SrH12O6Cl2 (P321), Te substituting for Cl, 1 in 4; PBEsol+SOC (remark: doubtful: the moment doesn't fit the electron count, so bands are partly filled on this k-mesh); net spin moment of the cell: 0.845 μB; largest spin moment on one atom: 0.356 μB; largest orbital moment on one atom, in size: 0.034 μB
orthorhombic Nb4Ir3Rh (Pmmm), point defect v_Ir^{0} (next to 4 Ir and 8 Nb), cell size N_atoms = 32; SOGGA; density of states within about 0.4 eV of the Fermi level: 0.857 states/eV per atom
monoclinic La4H8Br3Cl (Pm); rev-vdW-DF2; volume: 18.2 Å³/atom
MgTaRh2 (I4/mmm); PET-OMAD-S (machine-learned potential); elastic constant C44: 98.69 GPa; Poisson's ratio (Hill average): 0.325; longitudinal speed of sound in a polycrystal: 5.130 km/s; transverse speed of sound in a polycrystal: 2.611 km/s; elastic Debye temperature: 353.3 K
kotulskite (PdTe), (10-10) face, d_slab = 7.2 Å; PET-MAD-S 1.6 (machine-learned potential); surface energy: 0.39 J/m2
tetragonal SrPd2GeP (I4mm), point defect v_Ge^{0}, 25-atom simulation cell, with respect to the elemental phases; MACE-MPA-0 (machine-learned potential); defect formation energy: 0.88 eV
orthorhombic Cd2HgSe2Te (Imm2), (100) face, d_slab = 11.0 Å; HSE12+SOC; ionization energy: 5.75 eV
tetragonal Fe3S (I-4), (100) face, d_slab = 8.9 Å; GAM (remark: doubtful); work function: 4.28 eV
trigonal La2GeBr2 (P-3m1), point defect Br_i^{0}, 35-atom simulation cell, with respect to the elemental phases; HSE06+D3(BJ) (remark: doubtful: it includes the strain energy of another functional's geometry); defect formation energy: -0.82 eV
HfTe5 (Cmcm), Bi substituting for Hf, 1 in 6; r2SCAN+rVV10; lattice constant a: 4.027 Å; lattice constant b: 14.93 Å; lattice constant c: 13.74 Å; mean distance from the doped site to its 8 nearest neighbours: 3.175 Å; change in volume per atom: 2.640 %
monoclinic GdNiGa4 (P2_1/m), point defect Hf_Gd, 1 of 4 replaced; DFT (PBEsol); lattice constant a: 4.016 Å; lattice constant b: 6.476 Å; lattice constant c: 7.781 Å; mean distance from the doped site to its 17 nearest neighbours: 3.142 Å; change in volume per atom: -1.994 %
orthorhombic ScNiSn (Pnma), (100) face, d_slab = 6.6 Å; DFT (PBEsol); surface energy: 1.68 J/m2
hexagonal Nb2PtGa3 (P6_3/mmc), (10-10) face, d_slab = 4.5 Å; DFT (r2SCAN); surface energy: 1.80 J/m2
monoclinic Pd3Au2SnAs2 (Cm); DFT (PBEsol) (remark: doubtful: the cell and its end members may not have kept one structure); energy of mixing from Au5SnAs2 and Pd5SnAs2 in the Immm structure: -9.639 meV/atom
orthorhombic La2PdCu3Sn4 (C222), point defect Sb_Sn (site 2 of 3), 1 of 12 replaced; optB88-vdW; density of states within about 0.4 eV of the Fermi level: 0.418 states/eV per atom
BaNiGe (Pnma), (100) surface, 11.7 Å film; DFT (r2SCAN); density of states within about 0.2 eV of the Fermi level: 0.745 states/eV per atom
orthorhombic RbAgO2 (Cmcm), (100) face, d_slab = 9.3 Å; DFT (LDA); computed band gap: 0.69 eV
rhombohedral FeCuO3 (R-3); DFT (PBEsol) (remark: not the ground state); volume: 9.2 Å³/atom
monoclinic CrPd3Au (C2/c); MACE-MPA-0 (machine-learned potential) (remark: not the ground state); volume: 15.8 Å³/atom
cubic Ti5Rh3 (Im-3m); optB88-vdW; density of states within about 0.4 eV of the Fermi level: 1.092 states/eV per atom
tetragonal Tl5Te2Br (I4/mcm), point defect v_Tl^{0} (6-fold site), 32-atom simulation cell, with respect to the elemental phases; hybrid DFT (HSE06) (remark: doubtful: it includes the strain energy of another functional's geometry); defect formation energy: 1.04 eV
tetragonal TiVGe (P4/nmm), (001) face, d_slab = 21.0 Å; DFT (PBEsol); surface energy: 2.14 J/m2
tetragonal W6Mo (I4/mmm), (001) face, d_slab = 11.0 Å; r2SCAN+SOC; computed band gap: 0.00 eV
rhombohedral Al5As3Sb2 (R3m), (11-20) face, d_slab = 6.2 Å; DFT (LDA); ionization energy: 5.33 eV
cubic Co8N (Fm-3m), (111) face, d_slab = 4.1 Å; DFT (r2SCAN) (remark: doubtful); work function: 5.12 eV
1T-HfTe2, point defect Ta_Hf, 1 of 9 replaced; r2SCAN+D3(BJ); lattice constant a: 3.934 Å; lattice constant c: 6.768 Å; mean distance from the doped site to its 6 nearest neighbours: 2.820 Å; change in volume per atom: -1.905 %
tetragonal VWSn (I4/mmm), (101) face, d_slab = 9.4 Å; HISS (remark: doubtful: it includes the strain energy of another functional's geometry); surface energy: 2.15 J/m2
L12 FePd3, point defect Cd_Fe, 1 of 8 replaced; DFT (r2SCAN); density of states within about 0.4 eV of the Fermi level: 0.692 states/eV per atom; spin polarisation near the Fermi level: -34.45 %; net spin moment of the cell: 30.84 μB; largest spin moment on one atom: 3.582 μB
trigonal Cs2ThI6 (P-3m1), (10-10) face, d_slab = 7.2 Å; HISS+SOC; computed smallest direct gap: 4.320 eV
WMo3S6Se2 (Imm2), neutral Se vacancy, 24-atom cell, from the pure elements; SevenNet-l3i5+D3(BJ) (machine-learned potential); defect formation energy: 2.63 eV
rhombohedral Ti4Ir2Co (R-3m), (0001) face, d_slab = 13.8 Å; BEEF-vdW; density of states within about 0.2 eV of the Fermi level: 0.813 states/eV per atom; spin polarisation near the Fermi level: 34.88 %; largest spin moment on one atom: 0.985 μB
rhombohedral Cd5Zn2Se7 (R3m); MS0 (remark: doubtful: it includes the strain energy of another functional's geometry); energy of formation: -0.62 eV/atom